Calculated properties

compound & space group & case & functional & remark & result \\
\hline
the reaction Co(iPr-dad)2* → Co(CH3CH(CH3)NCHCNCH(CH3)CH3)(iPr-dad)* + H* on Co/Si-terminated CoSi(100) precovered with 10.2 H per nm² & - & 1.56 nm² cell, iPr-dad: 1,4-diisopropyl-1,4-diazabutadiene & harmonic transition-state theory on optB88-vdW//rev-vdW-DF2 & the same calculation in rev-vdW-DF2 missed its lab check on clean surfaces' barriers; any barrier to entering the layer is left out; may be too fast, as any rise to the separated fragments isn't counted & log10 of the reactive sticking probability at 300 °C, assuming no blocking by the layer -8.0 \\
gas-phase abstraction Co(Me-amd)2 + CH3 → Co(CH3NC(CH3)NCH2)(Me-amd) + CH4 & - & Me-amd: N,N'-dimethylacetamidinate & ωB97X-D3(BJ) & spin-contaminated & ΔS$_{r}$(T = 298 K, P = 1 bar) -9.1 J/(mol K); zero-point vibrational energy contribution to the heat of reaction 7.6 kJ/mol \\
reaction (CH3)2NNH2* → N(CH3)2* + NH2* on Mo(110) precovered with 1.1 PhMe per nm² & - & 1.75 nm² cell & optB88-vdW//rev-vdW-DF2 & the same calculation in rev-vdW-DF2 missed its lab check on clean surfaces' barriers & E$_{a}$ from the adsorbed reactant 0.26 eV \\
NbN & P-6m2 & Ta migration by the vacancy mechanism, on Nb's site, paired with a vacancy of Nb & RPBE on r2SCAN geometries & not checked against measurements; activation energies built on it missed their lab check & migration barrier E$_{m}$ (∥ [001]) 3.01 eV; upper-bound activation energy for migration in three dimensions 3.27 eV; peak energy of the highest impurity–vacancy exchange step, measured from the most strongly bound impurity–vacancy pair 1.94 eV \\
m-HfO$_{2}$ & - & substitutional tungsten impurity at the hafnium site neighboring a substitutional silicon impurity at the hafnium site, charge 0, C1 symmetry, local vibrational mode: the highest of 2, mainly a stretch of O-Si & DFT-r2SCAN & - & modal KE fraction (O neighbour, 1.65 Å from defect Si) 0.74; fraction of the mode's kinetic energy localized on the defect's Si atom 0.17; modal KE fraction (O neighbour, 1.72 Å from defect Si) 0.04 \\
F_N defect in an a-HfO$_{2}$/a-SiO$_{2}$ stack between TiN(001) electrodes with 1.7 surplus O/nm² & - & in the electrode's outer plane at interface 1 (with the amorphous HfO2), at a site bonded to 5 Ti, 8.6×10¹³ per cm² & LAK & one site in one model & atoms-in-molecules (AIM) net charge on the fluorine atom -0.87 e \\
P4mm PbTiO$_{3}$(001) slab between two RuO$_{2}$-terminated SrRuO$_{3}$(001) electrodes held at the same potential & - & 17 cation planes thick, ending in PbO, cubic perovskite SrRuO3 strained to fit the film, abrupt single-domain model, with Ca in place of all the outermost cations at its top interface & RPBE on r2SCAN+rVV10 geometries & not checked against measurements; sensitive to spin; a band edge is near the Fermi level in r2SCAN+rVV10, so carriers may spill into the film; such voltages were far off in lab checks, mostly with the wrong sign & built-in potential difference at zero D field (electron SBH, top minus bottom) 0.07 V \\
SiO$_{2}$/4H-SiC (polar faces) & - & C atom (bonded to 4 Si at 1.87 to 1.97 Å; 3.1 Å from the defect's centre; 1.3 Å into the 4H-SiC from the interface at the Si face (0001) of 4H-SiC) at a C vacancy (charge +2; 3.8 Å into the 4H-SiC from the interface at the Si face (0001) of 4H-SiC) in a stack & HSE06 ΔSCF & atoms' shifts narrowly missed their lab check; one small model of the interface & ΔE$_{B}$(C 1s) relative to the mean E$_{B}$ inside the 4H-SiC without the defect 1.17 eV \\
beta-Si$_{3}$N$_{4}$ (0001) surface, 6.0 NH$_{2}$/nm² + 6.0 NH/nm² & - & reaction CoCp(CO)2 → Co(C5H5)(CO)* + CO (neutral ligand's displacement), 1.50 nm² cell & transition-state theory on RPBE//r2SCAN+rVV10 & not checked against measurements; a spin crossing wasn't calculated; its electronic state is in doubt & log10 r (r in s⁻¹ per free site), from the gas phase at 1 Torr and 100 °C -27.3; log10 r (r in s⁻¹ per free site), from the gas phase at 1 Torr and 200 °C -21.5; log10 r (r in s⁻¹ per free site), from the gas phase at 1 Torr and 300 °C -17.6; log10 r (r in s⁻¹ per free site), from the gas phase at 1 Torr and 400 °C -14.9 \\
tetragonal InAlP$_{2}$ & P$\bar{4}$m2, #115 & substitutional platinum impurity at the indium site, with the pure elements as reservoirs & r2SCAN with HSE06 band edges & not checked against measurements & midgap formation energy 1.66 eV; energetically most favorable charge state, Fermi level halfway between VBM and CBM -1 e \\
zinc-blende BN & - & nitrogen vacancy neighboring a substitutional silicon impurity at the boron site, charge 0, spin 1, about C3v symmetry & DFT-HSE06 & - & net spin magnetization summed over all B sites 1.23 electrons; net spin magnetization summed over all N sites 0.41 electrons; net spin magnetization summed over all Si sites 0.36 electrons \\
orthorhombic RhSi & Pnma, #62 & $\mathrm{Cl_{i}}$ diffusion, at rest Cl takes a site of Si and pushes that atom out & PBEsol on rescaled r2SCAN geometries & not checked against measurements; the small cell strains the saddle, raising its energy; one hop wasn't confirmed by a DFT saddle, so a barrier may be higher & [010] migration barrier ΔE$_{mig}$ without zero-point vibrational energy (ZPVE) 1.05 eV; E$_{m}$ along [010] (incl. r2SCAN ZPE) 1.03 eV \\
atomic H adsorbate on the Al termination of Al$_{3}$Ta(110) after preadsorption of I to an areal density of 6.5 atoms/nm² & - & 1.4 nm² cell & optB88-vdW//rev-vdW-DF2 & the same calculation in rev-vdW-DF2 missed its lab check on clean surfaces; the surface itself rearranges; the layer rearranges into a lower form than its reference & E$_{form}$ (ref. H$_{2}$(g)) -0.12 eV; change in adsorption energy relative to the clean surface (positive = weaker binding) -0.17 eV \\
a single Hf adatom on Rh(100) & - & - & DFT-PBEsol & the same calculation in r2SCAN+rVV10 missed its lab check on barriers & ΔE$_{hop}$, easy direction 1.013 eV; adatom–substrate atom exchange barrier 1.567 eV \\
amorphous InGaO_x (In/Ga = 1/5) & - & O atom (bonded to 3 Ga; 3.18 Å from the defect) at an O vacancy (charge +2; the missing O was bonded to 3 Ga; nearest metals Ga at 2.1 Å, Ga at 2.4 Å, Ga at 3.0 Å, Ga at 3.1 Å and Ga at 3.6 Å) & DFT-r2SCAN & such values missed their lab check; a learned potential made the glass; includes a lasting rearrangement of the glass & C_Q (e²qQ/h) of ¹⁷O -3.50 MHz; asymmetry parameter of the nuclear quadrupole interaction 0.86 \\
transition state of the gas-phase ligand exchange Mo(CH2CHCH2)Cp(CO)2 + Al(C2H5)3 → Mo(C2H5)Cp(CO)2 + Al(CH2CHCH2)(C2H5)2 & - & singlet path & ωB97X-D3(BJ) & - & Al···C separation in the nascent bond 2.50 Å; Al–C Mayer bond order (forming bond) 0.37 \\